First-principles data

[RPBE] Pd3Ni3GeSi2 (No. 174) (remark: doubtful: it includes the strain energy of another functional's geometry): E_f = -0.50 eV/atom
[SCAN] MoTi (No. 221): V/N = 15.6 Å³ per atom